Formula; Theory; Shortest distance across [Å]; Interface dipole [eV]
TaO2 (100) (P4_2/mnm) on a Ba2ZnO3 (001) (C2/c) substrate, lattice match 2; r2SCAN+rVV10; 1.84; 2.86